[LAK on r²SCAN geometries] amorphous InGaZnO4 of low density (4.75 g/cm³), O atom (bonded to 1 In, 1 Ga and 2 Zn; 2.54 Å from the defect) at an O vacancy (charge +2; the missing O was bonded to 1 In, 1 Ga and 2 Zn; nearest metals Zn at 1.9 Å, Ga at 2.2 Å, In at 2.6 Å, Zn at 2.7 Å and Zn at 3.0 Å) (remark: such values missed their lab check; a learned potential made the glass; includes a lasting rearrangement of the glass; the sign means little, as η is near 1): electric quadrupole coupling constant C_Q of the O-17 nucleus = 1.02 MHz
[HSE06 on r²SCAN geometries] amorphous In-Ga-Zn oxide (In:Ga:Zn = 1:1:4), O atom (of a hydroxyl; neighbours Zn at 2.04 Å (which has 4 O), Ga at 2.07 Å (5 O), Zn at 2.31 Å (4 O); H at 0.988 Å; 0.99 Å from the defect) at interstitial H (charge -1; as a hydroxyl; nearest metals Zn at 2.4 Å, Ga at 2.6 Å, Zn at 2.6 Å, Ga at 2.7 Å and Zn at 2.8 Å) (remark: such values missed their lab check; a learned potential made the glass; the structure isn't a minimum in HSE06; it may ionize in a larger cell; metals trap two of the electrons, and in HSE06 such forms are almost never as stable as charge +1; includes a lasting rearrangement of the glass): electric quadrupole coupling constant C_Q of the O-17 nucleus = 5.24 MHz, quadrupolar asymmetry parameter ηQ = 0.71
[LAK on r²SCAN geometries] amorphous GaZnO_x (Ga/Zn = 2/1), O atom (bonded to 2 Ga and 1 Zn; 3.64 Å from the defect) at an O vacancy (charge +2; the missing O was bonded to 2 Ga and 1 Zn; nearest metals Zn at 1.9 Å, Ga at 1.9 Å, Ga at 3.0 Å, Zn at 3.3 Å and Ga at 3.5 Å) (remark: such values missed their lab check; a learned potential made the glass): electric quadrupole coupling constant C_Q of the O-17 nucleus = 4.80 MHz
[LAK on r²SCAN geometries] amorphous InGaO_x (In/Ga = 1/1), O atom (bonded to 2 In and 2 Ga; 3.89 Å from the defect) at an O vacancy holding two H (charge +2; as one H on metal and a hydroxyl; the missing O was bonded to 2 In and 2 Ga; nearest metals Ga at 2.0 Å, In at 2.3 Å, Ga at 2.3 Å, In at 3.0 Å and In at 3.3 Å) (remark: such values missed their lab check; a learned potential made the glass): electric quadrupole coupling constant C_Q of the O-17 nucleus = -3.54 MHz
[LAK on r²SCAN geometries] amorphous In-Ga-Zn oxide (In:Ga:Zn = 2:3:1), O atom (bonded to 1 In, 2 Ga and 1 Zn; 3.64 Å from the defect) at interstitial H (charge +1; as a hydroxyl; nearest metals Ga at 2.5 Å, In at 2.7 Å, In at 2.9 Å, Zn at 3.1 Å and Ga at 3.1 Å) (remark: such values missed their lab check; a learned potential made the glass; the sign means little, as η is near 1): electric quadrupole coupling constant C_Q of the O-17 nucleus = -1.35 MHz
[LAK on r²SCAN geometries] amorphous InZnO_x (In/Zn = 1/5), O atom (bonded to 1 In and 3 Zn; 3.29 Å from the defect) at interstitial H (charge -1; as a hydroxyl; nearest metals Zn at 2.4 Å, Zn at 2.5 Å, Zn at 2.7 Å, Zn at 2.8 Å and Zn at 2.8 Å) (remark: such values missed their lab check; a learned potential made the glass; it may ionize in a larger cell; metals trap two of the electrons, and in HSE06 such forms are almost never as stable as charge +1): electric quadrupole coupling constant C_Q of the O-17 nucleus = -1.79 MHz
[r²SCAN] amorphous In-Zn oxide (In:Zn = 5:1), O atom (bonded to 3 In and 1 Zn; 2.43 Å from the defect) at an O vacancy holding two H (charge +2; as one H on metal and a hydroxyl; the missing O was bonded to 3 In; nearest metals In at 2.0 Å, In at 2.3 Å, In at 2.7 Å, Zn at 2.8 Å and In at 3.5 Å) (remark: such values missed their lab check; a learned potential made the glass): electric quadrupole coupling constant C_Q of the O-17 nucleus = 2.62 MHz, quadrupolar asymmetry parameter ηQ = 0.22
[r²SCAN with semicore states] amorphous InZnO_x (In/Zn = 1/2), O atom (bonded to 1 In and 3 Zn at 1.94 to 2.22 Å), pristine structure from quench run 7 (remark: such values missed their lab check; a learned potential made the glass): electric quadrupole coupling constant C_Q of the O-17 nucleus = 3.86 MHz
[LAK on r²SCAN geometries] amorphous GaZnO_x (Ga/Zn = 5/1), O atom (bonded to 2 Ga and 1 Zn; 3.70 Å from the defect) at interstitial H (charge -1; as a hydroxyl; nearest metals Ga at 2.4 Å, Zn at 2.5 Å, Zn at 2.5 Å, Ga at 2.6 Å and Ga at 2.7 Å) (remark: such values missed their lab check; a learned potential made the glass; metals trap two of the electrons; includes a lasting rearrangement of the glass): electric quadrupole coupling constant C_Q of the O-17 nucleus = 4.74 MHz
[HSE06 on r²SCAN geometries] amorphous In-Ga-Zn oxide (In:Ga:Zn = 3:2:1), O atom (bonded to 1 In, 2 Ga and 1 Zn; 2.84 Å from the defect) at an O vacancy holding two H (charge 0; as two H on metals; the missing O was bonded to 1 In and 2 Ga; nearest metals Ga at 2.1 Å, In at 2.1 Å, Ga at 2.4 Å, Ga at 3.2 Å and In at 3.7 Å) (remark: such values missed their lab check; a learned potential made the glass): electric quadrupole coupling constant C_Q of the O-17 nucleus = 2.37 MHz
[HSE06 on r²SCAN geometries] In₂O₃ (amorphous), O atom (bonded to 3 In; 2.90 Å from the defect) at interstitial H (charge -1; as H on metal; nearest metals In at 1.9 Å, In at 2.0 Å, In at 2.8 Å, In at 3.0 Å and In at 3.3 Å) (remark: such values missed their lab check; a learned potential made the glass; usually not the lowest form at this charge): electric quadrupole coupling constant C_Q of the O-17 nucleus = 5.74 MHz
[LAK on r²SCAN geometries] amorphous Ga-Zn oxide (Ga:Zn = 1:2), O atom (bonded to 1 Ga and 2 Zn; 3.46 Å from the defect) at an O vacancy (charge 0; the missing O was bonded to 4 Zn; nearest metals Zn at 1.5 Å, Zn at 1.6 Å, Zn at 1.9 Å, Zn at 2.2 Å and Zn at 3.1 Å) (remark: such values missed their lab check; a learned potential made the glass): electric quadrupole coupling constant C_Q of the O-17 nucleus = 4.70 MHz
[LAK on r²SCAN geometries] amorphous InGaO_x (In/Ga = 3/1), O atom (bonded to 3 In at 2.06 to 2.14 Å), pristine structure from quench run 7 (remark: such values missed their lab check; a learned potential made the glass): electric quadrupole coupling constant C_Q of the O-17 nucleus = 4.14 MHz
[r²SCAN with semicore states] amorphous indium gallium zinc oxide with an atomic ratio of In:Ga:Zn = 2:1:3, O atom (bonded to 2 In and 1 Zn at 1.94 to 2.17 Å), pristine structure from quench run 4 (remark: such values missed their lab check; a learned potential made the glass): electric quadrupole coupling constant C_Q of the O-17 nucleus = 3.23 MHz
[r²SCAN] Ga₂O₃ (amorphous), O atom (bonded to 4 Ga; 3.99 Å from the defect) at interstitial H (charge +1; as a hydroxyl; nearest metals Ga at 2.3 Å, Ga at 2.4 Å, Ga at 2.7 Å, Ga at 2.7 Å and Ga at 3.0 Å) (remark: such values missed their lab check; a learned potential made the glass): electric quadrupole coupling constant C_Q of the O-17 nucleus = 3.80 MHz, quadrupolar asymmetry parameter ηQ = 0.22
[HSE06 on r²SCAN geometries] amorphous In-Ga-Zn oxide (In:Ga:Zn = 1:3:6), O atom (bonded to 2 Ga and 2 Zn; 3.68 Å from the defect) at interstitial H (charge +1; as a hydroxyl; nearest metals Zn at 2.3 Å, Zn at 2.4 Å, Ga at 2.5 Å, Zn at 2.6 Å and Ga at 2.7 Å) (remark: such values missed their lab check; a learned potential made the glass): electric quadrupole coupling constant C_Q of the O-17 nucleus = -3.86 MHz